First-principles data

Crystal  Case  Functional  Remark  Result
CHNC* → CH* + CN* on Pt(111)  -  r2SCAN+rVV10//rev-vdW-DF2  not checked against measurements  reaction energy with each species adsorbed separately -0.62 eV
otherwise unpassivated GaSb(110) surface  reaction AsH2* + H* → AsH* + H2(g) (elimination from an adsorbed fragment; the group's H leaves with the other site's H) at two bonded surface atoms (Ga-AsH2 and Sb-H), 1.58 nm² cell  RPBE//r2SCAN+rVV10  not checked against measurements; the path's product lies well above the lowest  reaction energy including product desorption 0.15 eV; energy of reaction to the adsorbed products (desorption not included) 0.17 eV; ΔE_des of the gaseous product -0.02 eV
cyclo[CH(SiCl2)CHCHCHCH](ads) → cyclo[CH(SiCl)CHCHCHCH](ads) + Cl(ads) on Si/Ti-terminated TiSi2(131) (C54 structure, axes a < b < c)  -  optB88-vdW//rev-vdW-DF2  not checked against measurements  reaction energy with each species adsorbed separately -0.50 eV
dissociation of Ni(cyclo[CCHCHCHCH])(CH2CHCH2)* into Ni(CH2CHCH2)* and cyclo[CCHCHCHCH]* on the Al-terminated NiAl(100) surface  -  r2SCAN+rVV10//rev-vdW-DF2  this method puts whole depositions too far uphill; an adsorbate's ring lies on the surface, and has nearly left its metal  reaction energy with each species adsorbed separately -0.47 eV
β-ZrF4(100) with one added ZrF4 unit  ligand transfer F* + AlCl(CH3)2 → CH3* + AlFCl(CH3), which hands CH3 to the added Zr atom (originally bonded to 6 F), 1.54 nm² cell  rev-vdW-DF2//r2SCAN+rVV10  not checked against measurements; a surface atom is also pulled from its site  final-state energy before desorption, relative to the separated reactants -1.14 eV
Si(100) 2×1 with both atoms of every dimer bearing one H  etch step (*Si)2(*SiH)SiCl + Cl(g) → (*Si)(*SiH)SiCl2 + *Si• (Cl• breaking the Si-Si back bond), 1.18 nm² cell  RPBE//r2SCAN+rVV10  not checked against measurements; without the halogen atom's spin-orbit coupling  product energy with respect to the separated reactants -1.14 eV
slab of Ge(111) whose top-layer atoms are each capped with one H  etch step H(g) → H (on the site's own Ge), with the surface's Ge-Ge (the named bond) parted (the first reaction of H• near the Ge-Ge back bond of (*Ge)2GeH2; once the site has reacted with 1 H2), 1.25 nm² cell  rev-vdW-DF2//r2SCAN+rVV10  not checked against measurements  energy of reaction (infinitely separated reactants to product) -1.48 eV
dissociation of adsorbed CHCHCHCHCH into adsorbed CHCHCCHCH and H on Rh(100)  -  optB88-vdW//rev-vdW-DF2  not checked against measurements  reaction energy with each species adsorbed separately -0.42 eV
the reaction SiCl2F* → SiCl2* + F* on Si-terminated ZrSi2(021) (axes c < a < b)  -  r2SCAN+rVV10//rev-vdW-DF2  not checked against measurements  reaction energy with each species adsorbed separately -0.14 eV
the reaction Si3H8* → SiH3SiH2SiH2* + H* on Si-terminated PtSi(011) (axes b < a < c) precovered with 6.3 Cl per nm²  1.58 nm² cell  RPBE//rev-vdW-DF2  not checked against measurements; the surface itself rearranges  reaction energy with each species adsorbed separately 1.04 eV
the reaction SiF2I* → SiFI* + F* on Si-terminated Mo5Si3(110)  -  r2SCAN+rVV10//rev-vdW-DF2  not checked against measurements  reaction energy with each species adsorbed separately 0.06 eV
HCOOH* → HCO* + OH* on the Ru(10-15) surface with 1.8 (EtCp) nm⁻² preadsorbed  1.69 nm² cell  optB88-vdW//rev-vdW-DF2  not checked against measurements; an adsorbed state may be short-lived  reaction energy with each species adsorbed separately -0.81 eV
decomposition of SiI2N(C(CH3)(NCH(CH3)2))(CH(CH3)2)* to iPr-amd* and SiI2* on the Ni/Si termination of NiSi(010) (b < a < c axis convention)  iPr-amd: N,N'-diisopropylacetamidinate  rev-vdW-DF2  not checked against measurements  reaction energy with each species adsorbed separately -1.20 eV
SiH2Cl2* dissociating to SiHCl2* + H* on Co/Si-terminated CoSi(100) at 1.3 iPr-amd/nm²  1.56 nm² cell, iPr-amd: N,N'-diisopropylacetamidinate  r2SCAN+rVV10//rev-vdW-DF2  not checked against measurements; it may split as it lands; the slab's lower magnetic state isn't used  reaction energy with each species adsorbed separately -0.30 eV
Co(TMEDA)Cl2* + SiCl3* → Co(TMEDA)Cl* + SiCl4* on Si-terminated CoSi2(111)  tmeda: tetramethylethylenediamine  optB88-vdW//rev-vdW-DF2  this method puts whole depositions too far uphill  reaction energy with each species adsorbed separately 0.35 eV
cyclo[CCCH2CH2CCCH2CH2]* → cyclo[CCCH2CH2CCCH2CH]* + H* on Ir(100)  -  RPBE//rev-vdW-DF2  not checked against measurements  reaction energy with each species adsorbed separately -0.09 eV